Calculations on the initial uptake of bis(ethylcyclopentadienyl)ruthenium after the inhibitor ethanol (100 Pa; a layer with a one-molecule gap in each cell wherever it stays) on Cu2O(100) with 5.6 bridging OH per nm² (a model of copper's native oxide) versus methylated amorphous SiO2 (a model of SiOCH), with 2.8 Si-CH3 and 1.4 OH per nm² (precursor at 10 Pa) with transition-state theory on rev-vdW-DF2//r2SCAN+rVV10 (no better than guessing on published processes) (remark: this method missed its lab check on sticking probabilities; first steps on ideal surfaces, not a film's selectivity; one patch of a glass that a learned potential made; the limits are for a further step that takes 1 s or no time; the slab may have a lower form; this approach missed its lab check on selectivity; uptake on SiOCH is rough; uptake on oxidised Cu is rough) yield a lower limit of log10 of the uptake rate on oxidised Cu over that on SiOCH at 150 °C of -0.6 and an upper limit of log10 of the uptake rate on oxidized Cu over that on SiOCH at 150 °C of 2.3.